Computed values

At the DFT (PBEsol) level, KBaGa (P-3m1) (wavelength: 633, thickness: 10) shows a least plasma energy over polarisations of 2.16 eV, a ratio of the second-greatest to the greatest of the three principal plasma energies of 1, a reflectance at 633 nm of 52 %, a plasmonic quality −ε1/ε2 at 633 nm of 0.67, a lightness L* of 74 and a redness a* of -2. At the r2SCAN+U level, ZnV3O8 (Iba2) (remark: the magnetic order is undecided) shows a magnetic moment of 0.1 μB/atom. According to r2SCANh, SrCa(O2)2 (C2/m) has a computed least direct gap of 4.49 eV, a density of 4.12 g/cm³ and an energy above competing phases of 54 meV/atom. At the HSE06 hybrid DFT level, AcTaO4 (Cmc21) shows a computed band gap of 4.8 eV. According to r2SCAN+U, NiNb2O4(SO3)2 (P-1) has a formation energy of -2.0 eV/atom. At the r2SCAN meta-GGA level, a (11-20)-oriented surface of LaPd2In (P63/mmc) shows a surface energy of 1.1 J/m2. According to r2SCAN meta-GGA, a (1 1 1)-oriented surface of Hf2Ni (I4/mcm) (without spin polarization) has a work function of 3.8 eV. At the r2SCAN+rVV10 level, a (10-14)-oriented surface of Na2N2F (R-3m) shows a surface energy of 0.4 J/m2. Experiment gives NaIn (Fd-3m) a density of 4.7 g/cm³ (B32). According to r2SCAN meta-GGA, NaIn (Fd-3m) has a density of 4.66 g/cm³, an energy above competing phases of -6 meV/atom, a cohesive energy of 1.99 eV/atom and a states at Fermi level of 0.14 per eV per atom. At the r2SCAN meta-GGA level, a (1 3 1)-oriented surface of Zr5Cu6 (Cmmm) shows a surface energy of 1.6 J/m2. According to r2SCAN's bands fitted to HSE06's (with spin-orbit coupling), Zn3TeS2 (Cc) has a band gap of the bands used, in HSE06 with spin-orbit coupling of 2.40 eV. At the r2SCAN+rVV10 level, KIn2Sb2 (C2/m) shows a bulk modulus of 26 GPa.